Within DFT (LDA), the (110) zinc-blende SiSn surface (4.3 Å film, hydrogen-capped) is found to have a conduction band minimum below the vacuum level of 2.92 eV.
Within PBE+D3(BJ), a sheet of Ga4TeSe2S (space group P2/m) (1 layer) (remark: doubtful) is found to have a conduction band minimum below the vacuum level of 4.12 eV.